First-principles data

1. As1 Cu1 Ni2 O6 (space group R3): r2SCAN+U total magnetic moment per atom 0.00 μB per atom
2. nickel trifluoride (NiF3) (space group C2/m): r2SCAN+U+rVV10 total magnetic moment per atom 0.00 μB per atom
3. CoOCl2 (space group Immm): r2SCAN+U+rVV10 total magnetic moment per atom 0.91 μB per atom
4. Al1 Ba2 O6 Ru1 (space group R-3m): r2SCAN meta-GGA total magnetic moment per atom 0.00 μB per atom
5. Ti2PdAu (space group P4/mmm): r2SCAN meta-GGA total magnetic moment per atom 0.00 μB per atom
6. Cu3 Ni1 O6 (space group Cmmm): r2SCAN+U total magnetic moment per atom 0.21 μB per atom
7. La1 Si1 Zn1 (space group Pmmm): r2SCAN meta-GGA total magnetic moment per atom 0.06 μB per atom
8. Co3 Sn2 Zr2 (space group R3m): r2SCAN meta-GGA total magnetic moment per atom 0.00 μB per atom
9. Y5Cr2C7 (space group Cmmm): r2SCAN meta-GGA total magnetic moment per atom 0.00 μB per atom
10. Br8 Ge1 Mn3 (space group R-3m): r2SCAN+U+rVV10 total magnetic moment per atom 0.00 μB per atom
11. Cl2 Mn1 O2 Pb2 (space group C2/m): r2SCAN+U+rVV10 total magnetic moment per atom 0.00 μB per atom
12. cubic spinel CuRh2O4: r2SCAN+U total magnetic moment per atom 0.14 μB per atom
13. cerium oxychloride (CeOCl) (space group P4/nmm): r2SCAN+U total magnetic moment per atom 0.33 μB per atom
14. Bi4 Sc3 Sr2 (space group P2_1/c): r2SCAN+rVV10 total magnetic moment per atom 0.11 μB per atom
15. F6 Mg1 Rh1 (space group R-3): r2SCAN meta-GGA total magnetic moment per atom 0.12 μB per atom
16. Ti2CoIr (space group Fm-3m): r2SCAN meta-GGA total magnetic moment per atom 0.42 μB per atom